Calculated properties

Calculations on a neutral native Ca interstitial in Ca5Si2Bi in Fmmm (32-atom cell, from the pure elements) with r2SCAN+SOC (remark: doubtful: it includes the strain energy of another functional's geometry) yield a formation energy of 2.88 eV. With HSE06, we obtain for substitutional Al on the In site (site 3 of 5) in In5Ga3P4As4 in P3m1 (1 in 15) a calculated widest gap near the Fermi level of 0.934 eV and a calculated gap between filled and empty levels of 0.934 eV. With PBEsol, we obtain for BaAuSn in P-6m2 a density of states within about 0.2 eV of the Fermi level of 0.511 states/eV per atom, a mean Fermi velocity of 4.798 10⁵ m/s, a shear modulus (Hill average) of 19.13 GPa, a Young's modulus (Hill average) of 49.78 GPa, an elastic constant C11 of 99.31 GPa and an elastic constant C12 of 46.50 GPa. With r2SCAN, we obtain for substitutional Sb on the Ge site in LaYGeSe in R3m (1 in 7) a density of states within about 0.4 eV of the Fermi level of 0.173 states/eV per atom. Calculations on substitutional Co on the Ir site in iridium(III) sulfide (Ir2S3) in Pbcn (1 in 16) with HISS+SOC yield a calculated widest gap near the Fermi level of 1.832 eV and a calculated gap between filled and empty levels of 1.832 eV. With r2SCAN, we obtain for Cs2GeF2Br2Cl2 in Fmmm (remark: doubtful: the cell and its end members may not have kept one structure) an energy of mixing from Cs2GeF2Cl4 and Cs2GeF2Br4 in the I4/mmm structure of 1.191 meV/atom. Calculations on substitutional Sb on the Sn site (site 1 of 2) in GdRu4Sn6 in I-42m (16.7% Sb) with r2SCAN (remark: doubtful: the average over energy may be far from the value at the Fermi level itself, and can even change the other way) yield a density of states within about 0.4 eV of the Fermi level of 0.216 states/eV per atom. With r2SCAN, we obtain for Co3GaIn3 in R-3m a formation energy of 0.09 eV per atom. Calculations on BaGaSnH in P3m1 with MS-B86bl yield a calculated smallest direct gap of 0.216 eV. With HSE06, we obtain for a (100) slab of AgSn in I4/m (10.6 Å film) a density of states within about 0.2 eV of the Fermi level of 0.390 states/eV per atom. Calculations on KTlSe2 in I4/mcm with PBEsol yield a volume of 28.4 Å³ per atom. With r2SCAN, we obtain for Zr substituting for Pd in L12 FePd3 in Pm-3m (1 in 24) a density of states within about 0.4 eV of the Fermi level of 0.704 states/eV per atom, a spin polarisation near the Fermi level of -47.52 %, a net spin moment of the cell of 33.37 μB and a largest spin moment on one atom of 3.596 μB.